We ran RPBE on S_Si at the CoSi2(111)/Ti(0001) coincidence interface (Si-terminated CoSi2) (areal solute density 1/0.86 nm⁻², commensurate 7:12 surface cells, θ = 10.9°, ε(Ti) = -2.2%, -2.2%) (remark: not checked against measurements; an idealized interface, with no sites tried inside the Ti; the partner has distorted; the interface was relaxed in a higher electronic state) and found that its energy change on moving the solute from a substitutional site in bulk CoSi2 to the most stable segregation site is -1.66 eV. When zinc blende AlN co-doped with 4.17% Mg and 4.17% Zr on the cation sites (zero pressure, one Al44Mg2Zr2N48 SQS) is calculated with DFT (PBEsol) (remark: the same calculation in HSE06 missed its lab check), the calculated VBM–CBM gap (counting any defect levels) is 2.20 eV. We ran transition-state theory on optB88-vdW//r²SCAN+rVV10 on the reaction Si-H* + BCl3 → Si-Cl* + BHCl2 on Si(100)-(2×1):H with one H per dimer atom (10 Pa gas pressure, 1.18 nm² cell) (remark: r2SCAN+rVV10 missed its lab check on sticking probabilities) and found that its log10(r_net / s⁻¹) per site at 150 °C, competing reactions neglected is -3.3, its log10(r_net / s⁻¹) per site at 250 °C, competing reactions neglected is -2.6, its log10(r_net / s⁻¹) per site at 350 °C, competing reactions neglected is -2.1 and its log10(r_net / s⁻¹) per site at 450 °C, competing reactions neglected is -1.7. We ran rev-vdW-DF2 on Ti(NH)Br4 adsorbed on the N/Ti termination of TiN(100) and found that its d(N–H) in the adsorbate is 1.02 Å. When a Hf_i center in m-HfO2 (charge +3, spin 1/2, about C1 symmetry, nucleus: Hf with 7 O at 2.02 to 2.38 Å and 1 Hf at 2.56 Å, part of the defect and with the most spin) is calculated with r²SCAN on HSE06 geometries, the Voronoi atomic spin population ρ is 0.347 electrons. We ran transition-state theory on r²SCAN+rVV10 on H2 adsorbed on a full inhibitor layer of (dimethylamino)trimethylsilane (bound by SiMe3(NMe2) + H* → SiC3H9* + C2H7N; 2.8 per nm²) on amorphous SiO2 surface bearing 4.1 OH groups per nm² (1.45 nm² supercell) (remark: this method missed its lab check on layers' densities and losses; one patch of a glass that a learned potential made; the slab has a lower form) and found that its log10(ν_des / s⁻¹) for desorption of the intact molecule at 250 °C is 11.2, its common logarithm of k_des in s⁻¹ for the molecularly adsorbed species leaving intact at 150 °C is 11.9, its common logarithm of k_des in s⁻¹ for the molecularly adsorbed species leaving intact at 250 °C is 11.8, its common logarithm of k_des in s⁻¹ for the molecularly adsorbed species leaving intact at 350 °C is 11.7 and its common logarithm of k_des in s⁻¹ for the molecularly adsorbed species leaving intact at 450 °C is 11.6. When gaseous IF6 (name: iodine hexafluoride) is calculated with ωB97X-D3(BJ), the stockholder (Hirshfeld) charge on I is 1.02 e, the Hirshfeld charge on each F atom is -0.17 e, the Hirshfeld spin density on I is 0.16 and the Hirshfeld spin density on each fluorine atom is 0.14. When the Na + Zr system (two neutral atoms in free space) (spin treatment: unrestricted, state: lowest found) is calculated with scalar-relativistic r²SCAN, the excess of α over β electrons at an interatomic distance of 0.2 Å is 1, the excess of α over β electrons at an interatomic distance of 0.25 Å is 1, the excess of α over β electrons at an interatomic distance of 0.3 Å is 1, the excess of α over β electrons at an interatomic distance of 0.35 Å is 1, the excess of α over β electrons at an interatomic distance of 0.4 Å is 1 and the excess of α over β electrons at an interatomic distance of 0.45 Å is 1. We ran HISS on an O-O dimer formed by self-trapped holes (peroxide, defect charge +2) in a-In2O3 (within a few Å of an O site at EV, initial d(O–In) = 2.06, 2.10, 2.12 Å) (remark: a learned potential made the glass; not checked against measurements, and a related check on crystals missed; one site in one model; includes a lasting rearrangement of the glass) and found that its transition level ε(0/2+) measured down from the CBM is 1.50 eV and its transition level ε(0/2+) measured from the VBM is 1.33 eV. When a Ga atom (neighbours O at 1.84, 1.86, 1.87 and 1.89 Å; nearest metal Ga at 3.02 Å; 3.1 Å from the defect) at interstitial H (charge +1; as a hydroxyl; nearest metals In at 2.7 Å, Ga at 2.7 Å, In at 2.7 Å, Ga at 2.8 Å and In at 2.9 Å) in non-crystalline In-Ga oxide of metal composition In:Ga = 1:1 is calculated with HSE06 ΔSCF on r²SCAN geometries (remark: not checked against measurements; a learned potential made the glass; includes a lasting rearrangement of the glass; without the cell's charged background, about 0.2 eV higher per unit of positive charge), the ΔEB(Ga 2p) with respect to the pristine-film Ga average is 0.37 eV. We ran transition-state theory on r²SCAN+rVV10 on a single Mo adatom at an Ge-substituted close-packed step of Mo(110), with every second edge atom replaced by Ge (remark: this method missed its lab check on barriers; the adatom is metastable, as it's lower once it enters or rearranges the surface; the slab's magnetism may be an artefact; the added element's arrangement is assumed) and found that its terrace hopping rate per path at 25 °C is 80 s⁻¹, its terrace hopping rate per path at 100 °C is 9900 s⁻¹, its terrace hopping rate per path at 250 °C is 2.4e+06 s⁻¹ and its terrace hopping rate per path at 400 °C is 5e+07 s⁻¹. When the migration of a substitutional Ti impurity atom into a neighboring V_Ta in cubic Ta in Im-3m (jump distance 2.86 Å, fractional displacement (0.5, 0.5, 0.5)) is calculated with RPBE + a wind-force scattering model (remark: the same calculation in r2SCAN missed its lab check; its sign is often wrong in transition metals), the electron-wind coefficient K = Z*_wind ρ for current along the jump (negative for a push along the electron flow) is 56 uOhm cm. When the gas-phase dissociation ZnMe(OMe) → ZnMe + OCH3 is calculated with r²SCAN-D4//ωB97X-D3(BJ) (remark: not checked against measurements), the bond strength (BDE, 0 K) is 3.51 eV. We ran PBEsol ΔSCF on r²SCAN+rVV10 geometries on a surface Ru atom (bonded to H, 6 Al and 4 Ru, and to C of the adsorbate; 0.1 Å above the adsorbate-free surface's top heavy atom) beside reacted SiMe3F (split into C2H6FSi (on Ru) and CH3 (on Ru)) on pristine RuAl (110) facet (coverage 1.00 × 10¹⁴ cm⁻²) (remark: its lab check passed, but had no case like this; its calibration, in a metal, may not carry over; other products may be lower) and found that its Ru 3d5/2 XPS peak position on a Fermi-referenced binding-energy scale calibrated with one measured line is 278.85 eV. When a Cl atom (bonded to Zr; one of 2 alike) of intact adsorbed ZrCl4 on O-covered Ir(111) (0.25 ML, fcc sites, 2×2) (coverage 0.98 × 10¹⁴ cm⁻²) is calculated with RPBE ΔSCF on r²SCAN+rVV10 geometries (remark: not checked against measurements), the Cl 2p3/2 core-level shift (CLS) from Cl bound to Zr in gas-phase ZrCl4 after conversion to the vacuum scale by adding the adsorbate-free surface's work function is -2.48 eV. We ran ωB97M-V//r²SCAN+rVV10 on SiH4 adsorbed on the amorphous InGaZnO4 surface carrying 6.9 OH per square nanometre (molecularly adsorbed at 0.86 per nm²) (remark: not checked against measurements; one small patch, and a learned potential made the glass; the surface is metastable, as it has a lower form) and found that its binding energy to the surface (negative if bound) is -0.40 eV. We ran r²SCAN+rVV10 on the reaction O-H* + TiCl4 → O-TiCl3* + HCl at a full inhibitor layer of butanethiol (bound by BuSH + OH* → C4H9S* + H2O; 2.7 per nm²) on amorphous TiO2 surface bearing 4.1 OH groups per nm² (1.46 nm² supercell) (remark: not checked against measurements; an unconfirmed saddle; one patch of a glass that a learned potential made) and found that its saddle-point energy relative to the isolated reactants is -0.66 eV, its surface reaction barrier starting from the adsorbed state is 0.93 eV and its increase in TS energy caused by the inhibitor, relative to the uninhibited surface, each at its best site is 0.42 eV. When gaseous Hf(CH2Ph)Cl3 (name: (benzyl)trichlorohafnium) is calculated with ωB97X-D3(BJ), the stockholder (Hirshfeld) charge on Hf is 0.61 e, the Hirshfeld charge on the benzyl ligand is 0.00 e, the minimum Hirshfeld charge on a single Cl atom is -0.23 e and the highest q_Hirshfeld among the Cl atoms is -0.19 e. We ran ωB97M-V//ωB97X-D3(BJ) on the reaction TaCl5(OH2)⁺(g) → TaCl5(g) + H2O⁺(g) (remark: not checked against measurements) and found that its dissociation energy at 0 K is 3.41 eV. We ran r2SCAN meta-GGA on a S_O center in hexagonal La2O3 in P-3m1 (Wyckoff 1a site, coordinated by 6 La and 6 O, mean neighbour distance 2.94 Å) and found that its shortest S–La separation, defect charge 0 is 2.86 Å and its off-center distance of the S dopant, charge state 0 is 0.00 Å. We ran ωB97M-V//ωB97X-D3(BJ) on the gas-phase O-loss channel [RuOBr]⁺ → [RuBr]⁺ + O (remark: not checked against measurements; a ground state's spin is unsure) and found that its dissociation energy at 0 K is 3.56 eV. We ran DFT (PBEsol) on the band of the symmetric C-H stretch of CH3 bonded to N (mixed with the C-H stretch of CH2 bonded to C and N; 3 modes per cell) at the reacting site after the step O-H* + Hf(NEtMe)4 → O-Hf(NEtMe)3* + HNEtMe on Ge(100)-(2×1) surface made up of H–Ge–Ge–OH dimers with all OH groups on one side of the row (cell area 1.3 nm²) (remark: not checked against measurements; the product may have lower forms; rough, from few k-points) and found that its in-plane IR intensity per cell (x + y) is 320 km/mol. When an O atom (bonded to 1 In and 2 Ga; to 2 In and 2 Ga without the defect; 2.95 Å from the defect) at interstitial H (charge +1; as a hydroxyl; nearest metals In at 2.5 Å, Zn at 2.5 Å, Zn at 2.5 Å, Ga at 2.7 Å and Ga at 3.0 Å) in amorphous InGaZnO_x (In/Ga/Zn molar ratio 3/1/2) is calculated with r2SCAN meta-GGA (remark: not checked against measurements; a learned potential made the glass; without the cell's charged background, about 0.2 eV higher per unit of positive charge; with the core hole its sign may differ), the initial-state chemical shift of the O 1s binding energy from its mean in the defect-free film is -0.08 eV and the O 1s binding energy shift without final-state effects, relative to the same atom in the absence of the defect is -0.27 eV. When an O vacancy near the interface of SiO2 on polar GaN surfaces (Ga-face (0001) GaN/a-SiO2 interface 1, site 5.8 Å into the SiO2, bonded to 2 Si) is calculated with TASK (remark: one site in one model; not converged with the cell's size; the same calculation in HSE06 missed its lab check), the trap energy ET − EV for the +2/0 transition, with respect to the GaN valence band is 2.10 eV.